## Cd3Mn2Te5 (space group I-4m2)
r2SCAN+rVV10 results
average Bader volume of Cd: 24.3 Å^3
average Bader volume of Mn: 17.4 Å^3
average Bader volume of Te: 44.5 Å^3

## MgPdPt6 (space group P4/mmm)
DFT (r2SCAN) results
average Bader volume of Mg: 4.8 Å^3
average Bader volume of Pd: 13.6 Å^3
average Bader volume of Pt: 17.1 Å^3

## Sr2ScAsO6 (space group Fm-3m)
DFT (r2SCAN) results
average Bader volume of Sr: 15.5 Å^3
average Bader volume of Sc: 8.0 Å^3
average Bader volume of As: 5.7 Å^3
average Bader volume of O: 12.4 Å^3

## C2H6N8O5 (space group P-1)
r2SCAN+rVV10 results
average Bader volume of C: 10.7 Å^3
average Bader volume of H: 3.0 Å^3
average Bader volume of O: 15.2 Å^3
average Bader volume of N: 9.8 Å^3

## HfZr2In (space group P4/mmm)
DFT (r2SCAN) results
average Bader volume of Hf: 22.2 Å^3
average Bader volume of Zr: 20.9 Å^3
average Bader volume of In: 26.8 Å^3

## Ni4CuAl5 (space group P4/mmm)
DFT (r2SCAN) results
average Bader volume of Ni: 17.9 Å^3
average Bader volume of Cu: 17.3 Å^3
average Bader volume of Al: 6.1 Å^3

## YMg2Ru (space group Cmcm)
DFT (r2SCAN) results
average Bader volume of Y: 18.6 Å^3
average Bader volume of Mg: 10.1 Å^3
average Bader volume of Ru: 46.4 Å^3

## Zr5CuPb3 (space group P63/mcm)
DFT (r2SCAN) results
average Bader volume of Zr: 17.1 Å^3
average Bader volume of Cu: 19.3 Å^3
average Bader volume of Pb: 30.6 Å^3

## Ba2Mg3AuSn4 (space group P-4m2)
DFT (r2SCAN) results
average Bader volume of Ba: 29.4 Å^3
average Bader volume of Mg: 8.4 Å^3
average Bader volume of Au: 30.7 Å^3
average Bader volume of Sn: 42.0 Å^3

## (NH4)2VF5 (space group Pnma)
r2SCAN+U+rVV10 results
average Bader volume of N: 14.6 Å^3
average Bader volume of H: 2.4 Å^3
average Bader volume of V: 7.8 Å^3
average Bader volume of F: 14.5 Å^3

## K3PaF7 (space group Cm)
DFT (r2SCAN) results
average Bader volume of K: 19.6 Å^3
average Bader volume of Pa: 17.8 Å^3
average Bader volume of F: 17.2 Å^3

## HoCuS2 (space group Pnma)
DFT (r2SCAN) results
average Bader volume of Ho: 15.1 Å^3
average Bader volume of Cu: 13.3 Å^3
average Bader volume of S: 26.6 Å^3

## Sc4PdGa3 (space group P4/mmm)
DFT (r2SCAN) results
average Bader volume of Sc: 11.8 Å^3
average Bader volume of Pd: 25.5 Å^3
average Bader volume of Ga: 25.0 Å^3

## CsFeBP3O11 (space group Pnma)
r2SCAN+U results
average Bader volume of Cs: 37.0 Å^3
average Bader volume of Fe: 7.4 Å^3
average Bader volume of B: 1.1 Å^3
average Bader volume of P: 2.8 Å^3
average Bader volume of O: 15.8 Å^3

## Ca3InN3 (space group P21/c)
DFT (r2SCAN) results
average Bader volume of Ca: 13.4 Å^3
average Bader volume of In: 17.3 Å^3
average Bader volume of N: 19.5 Å^3

## La5FeRe3O16 (space group P-1)
r2SCAN+U results
average Bader volume of La: 17.8 Å^3
average Bader volume of Fe: 9.1 Å^3
average Bader volume of Re: 9.8 Å^3
average Bader volume of O: 12.4 Å^3

## PtAuZn4 (space group C2/m)
DFT (r2SCAN) results
average Bader volume of Pt: 23.7 Å^3
average Bader volume of Au: 24.2 Å^3
average Bader volume of Zn: 14.1 Å^3

## triiron boride (space group Cmcm)
DFT (r2SCAN) results
average Bader volume of Fe: 10.4 Å^3
average Bader volume of B: 8.6 Å^3

## YRh3H6 (space group R32)
DFT (r2SCAN) results
average Bader volume of Y: 13.4 Å^3
average Bader volume of Rh: 16.1 Å^3
average Bader volume of H: 3.8 Å^3

## TlErCr2O8 (space group P-3m1)
DFT (r2SCAN) results
average Bader volume of Tl: 28.5 Å^3
average Bader volume of Er: 13.0 Å^3
average Bader volume of Cr: 7.3 Å^3
average Bader volume of O: 18.1 Å^3

## Ag3InF8 (space group P1)
DFT (r2SCAN) results
average Bader volume of Ag: 18.0 Å^3
average Bader volume of In: 11.5 Å^3
average Bader volume of F: 15.6 Å^3

## TlSn5Br12 (space group C2/m)
r2SCAN+rVV10 results
average Bader volume of Tl: 32.3 Å^3
average Bader volume of Sn: 22.9 Å^3
average Bader volume of Br: 38.3 Å^3

## Sc3MgIn2 (space group C2/m)
DFT (r2SCAN) results
average Bader volume of Sc: 14.5 Å^3
average Bader volume of Mg: 12.2 Å^3
average Bader volume of In: 39.2 Å^3

## C13H14Cl2CoN2 (space group P21/m)
r2SCAN+rVV10 results
average Bader volume of N: 13.2 Å^3
average Bader volume of H: 6.6 Å^3
average Bader volume of Co: 12.2 Å^3
average Bader volume of C: 9.9 Å^3
average Bader volume of Cl: 33.4 Å^3

## YRhAgIn (space group F-43m)
DFT (r2SCAN) results
average Bader volume of Y: 14.4 Å^3
average Bader volume of Rh: 23.4 Å^3
average Bader volume of Ag: 20.6 Å^3
average Bader volume of In: 19.8 Å^3

## CeCd (space group P4/mmm)
DFT (r2SCAN) results
average Bader volume of Ce: 26.1 Å^3
average Bader volume of Cd: 32.5 Å^3

## BaSrRhZn (space group R3m)
r2SCAN+rVV10 results
average Bader volume of Ba: 40.5 Å^3
average Bader volume of Sr: 40.2 Å^3
average Bader volume of Rh: 32.9 Å^3
average Bader volume of Zn: 21.9 Å^3

## TlSnVI6 (space group P312)
r2SCAN+U+rVV10 results
average Bader volume of Tl: 32.8 Å^3
average Bader volume of Sn: 21.8 Å^3
average Bader volume of V: 13.0 Å^3
average Bader volume of I: 48.2 Å^3

## MgZnGe (space group P4/nmm)
DFT (r2SCAN) results
average Bader volume of Mg: 6.9 Å^3
average Bader volume of Zn: 15.5 Å^3
average Bader volume of Ge: 31.4 Å^3

## SrSb2 (space group P21/m)
r2SCAN+rVV10 results
average Bader volume of Sr: 20.2 Å^3
average Bader volume of Sb: 37.6 Å^3

## Tl2Mn2SnS6 (space group C2/m)
DFT (r2SCAN) results
average Bader volume of Tl: 30.0 Å^3
average Bader volume of Mn: 10.3 Å^3
average Bader volume of Sn: 14.4 Å^3
average Bader volume of S: 26.3 Å^3

## MgCu4Zn8 (space group I4/m)
DFT (r2SCAN) results
average Bader volume of Mg: 5.7 Å^3
average Bader volume of Cu: 15.1 Å^3
average Bader volume of Zn: 13.6 Å^3